DFT results

## MnTe2 [Pa-3], (001) surface, 6.3 Å film
DFT (PBEsol) results
calculated VBM–CBM gap: 0.00 eV

## CuAu-ordered InGaSb2 [P-4m2], Cd substituting for In, 25% Cd
DFT (PBE) results
a-axis lattice constant: 4.514 Å
c: 6.466 Å
mean dopant–neighbour distance over the 4 closest atoms: 2.802 Å
per-atom volume change ΔV/V0: -0.831 %